According to PBEsol, bunsenite (NiO) (temperature: 300, grain: 20) has a PBEsol-BTE ratio of four-phonon to total scattering for heat-transporting modes at room temperature of 10.0 % and a thermal-conductivity-weighted median phonon mean free path Λ50 at room temperature (Boltzmann transport, PBEsol) of 11.4 nm.